Computed values

At the HSE06 level, a titanium dopant on a hafnium site neighboring an yttrium dopant on a hafnium site (Ti_Hf–Y_Hf) in HfO2 (Pca21, No. 29) (charge 0, spin 1/2, about C1 symmetry, nucleus: Hf with 7 O at 2.03 to 2.25 Å, 2.25 Å from the atom with the most spin) (remark: a lower, rearranged state exists; the electron may be partly the host's own) shows a net spin on the atom (in its Voronoi cell) of -0.004 electrons and a net d spin on the atom (in its PAW sphere) of -0.005 electrons.